Task: estimate the WC result for orthorhombic HfO$_{4}$S$_{4}$Ti$_{3}$ (Cmmm, No. 65) (remark: doubtful: the cell and its end members may not have kept one structure).
Answer: mixing energy relative to HfTi$_{3}$O$_{8}$ and HfTi$_{3}$S$_{8}$ in the Cmmm structure 124.4 meV per atom